DFT results

r²SCAN run on amorphous indium-gallium oxide (1:1 In:Ga), O atom (bonded to 3 In; 3.03 Å from the defect) at an O vacancy (charge 0; the missing O was bonded to 2 In and 2 Ga; nearest metals In at 2.0 Å, Ga at 2.0 Å, Ga at 2.4 Å, In at 2.9 Å and In at 3.4 Å) (remark: such values missed their lab check; a learned potential made the glass) finished: C_Q (e²qQ/h) of ¹⁷O = 4.38 MHz, asymmetry parameter of the nuclear quadrupole interaction = 0.57